First-principles data

At the DFT (r2SCAN) level, orthorhombic BiScO$_4$ (Cmmm) shows an electronic permittivity by r2SCAN of 5.39.
At the DFT (r2SCAN) level, orthorhombic AgCdInSe$_3$ (C222$_1$) shows an electronic permittivity by r2SCAN of 7.70.
At the DFT (r2SCAN) level, monoclinic Na$_3$GaSe$_3$ (P2$_1$/c) shows an electronic permittivity by r2SCAN of 4.27.
According to DFT (r2SCAN), orthorhombic Pd$_2$Se$_3$ (Pmmn) has an electronic permittivity by r2SCAN of 11.19.
At the DFT (r2SCAN) level, liberite (lithium beryllium silicate) shows an electronic permittivity by r2SCAN of 2.67.
At the DFT (r2SCAN) level, orthorhombic Mg$_2$ZnSeS$_2$ (Cmc2$_1$) shows an electronic permittivity by r2SCAN of 4.45.
According to DFT (r2SCAN), rhombohedral MgCN$_2$ (magnesium cyanamide) (R$\bar{3}$m) has an electronic permittivity by r2SCAN of 3.21.
According to DFT (r2SCAN), LiNdTi2O6 (Pmc21) has an electronic permittivity by r2SCAN of 5.15.
According to DFT (r2SCAN), weberite-type Dy$_3$TaO$_7$ (C222$_1$) has an electronic permittivity by r2SCAN of 4.23.
When In2Se3 (phase not stated) is measured, the electronic permittivity is 9.53. According to DFT (r2SCAN), In2Se3 (P-3m1) has an electronic permittivity by r2SCAN of 8.85.
At the DFT (r2SCAN) level, cubic K$_3$SbSe$_3$ (P2$_1$3) shows an electronic permittivity by r2SCAN of 4.13.
At the DFT (r2SCAN) level, triclinic SrMg$_8$Zn$_3$Te$_{12}$ (P1) shows an electronic permittivity by r2SCAN of 5.49.
According to DFT (r2SCAN), AgBi5Nb4O18 (Cm) has an electronic permittivity by r2SCAN of 5.84.
According to DFT (r2SCAN), trigonal Mg$_4$HgSe$_5$ (P3m1) has an electronic permittivity by r2SCAN of 5.20.
At the DFT (r2SCAN) level, CuIn2PS2 (I-4m2) shows an electronic permittivity by r2SCAN of 9.87.
According to DFT (r2SCAN), Ca4ZnO5 (R-3m) has an electronic permittivity by r2SCAN of 3.77.
At the DFT (r2SCAN) level, chalcopyrite MgSiSb$_2$ shows an electronic permittivity by r2SCAN of 10.98.
As measured, InP (F-43m) has an electronic permittivity of 9.61 (zincblende, from oscillator fit, infrared reflectance). According to DFT (r2SCAN), ZB indium(III) phosphide has an electronic permittivity by r2SCAN of 9.72.
At the DFT (r2SCAN) level, monoclinic Ga$_2$Se$_5$ (C2/m) shows an electronic permittivity by r2SCAN of 9.46.
According to DFT (r2SCAN), monoclinic Na$_2$ZrTe$_3$ (C2/m) has an electronic permittivity by r2SCAN of 8.73.
At the DFT (r2SCAN) level, Ca3SbBO3 (P63/mmc) shows an electronic permittivity by r2SCAN of 4.99.
At the DFT (r2SCAN) level, kesterite-type CuZn$_2$InS$_4$ shows an electronic permittivity by r2SCAN of 6.48.
According to DFT (r2SCAN), tetragonal GaOF (P4$_1$2$_1$2) has an electronic permittivity by r2SCAN of 2.87.
At the DFT (r2SCAN) level, NaCuHf2Se5 (Cmcm) shows an electronic permittivity by r2SCAN of 8.45.